Computed values

alpha-germanium, defect pair of substitutional Sb and a lattice vacancy, at the measured lattice, charge -2, spin 1/2, about Cs symmetry, nucleus: Sb with 3 Ge at 2.64 to 2.65 Å, part of the defect, 3.37 Å from the atom with the most spin; r²SCAN on HSE06 geometries (remark: probably depends on the cell's size); ¹²¹Sb NQCC: 162 MHz; Voronoi spin population of the atom: 0.004 electrons